DFT results

ordered ZnSe0.25S0.75 (P-43m, No. 215), Zn-site Fe, atomically ordered alloy / HSE06 / Fe–S nearest-neighbour bond length for charge +1: 2.30 Å / off-centre displacement of the Fe atom at charge +1: 0.02 Å / Fe–S nearest-neighbour bond length for charge 0: 2.36 Å / off-centre displacement of the Fe atom at charge 0: 0.04 Å